First-principles data

gaseous SnCl(NH2)3, name: triamidochlorotin / ωB97M-V//ωB97X-D3(BJ) / N 2p share of the extra electron's orbital in the relaxed anion 26 % / Sn 5s share of the extra electron's orbital in the relaxed anion 26 % / Sn 5p share of the extra electron's orbital in the relaxed anion 26 % / Cl 3p share of the extra electron's orbital in the relaxed anion 14 % / share of the extra electron's orbital in the relaxed anion that lies outside the free atoms' occupied shells 5 % / root-mean-square radius of the extra electron's orbital in the relaxed anion 2.2 Å
zinc-blende SiGe, Ru at the Si position, atomically ordered alloy, global-minimum geometry for each charge state q / r²SCAN (remark: the same atoms are lower as another defect; not checked against measurements) / isotropic principal value of the elastic dipole (positive if it expands the crystal) (charge 0) -0.4 eV